(2×2) phase of fcc-site O on Ir(111) at 1/4 ML coverage, intact adsorbed HCOOH, adsorbed at a surface density of 0.98 × 10¹⁴ per cm² by r2SCAN on r2SCAN+rVV10 geometries => work function of the adsorbate-covered surface 5.05 eV
bare Ru(0001), intact adsorbed C2H4, coverage 0.99 per nm² by r2SCAN on r2SCAN+rVV10 geometries => work function of the adsorbate-covered surface 4.48 eV